Simulation summary

r²SCAN+rVV10 run on hydroxylated m-ZrO2(001) [7.5 bridging OH nm⁻², 5.6 OH nm⁻² → F], in-plane supercell area: 1.07 nm2 (remark: from a provisional projection) finished: F-Zr ICOHP (avg.), added F attached to 2 Zr = -3.58 eV, average covalent bond order ICOBI between F and Zr for newly added F bonded to 2 Zr = 0.39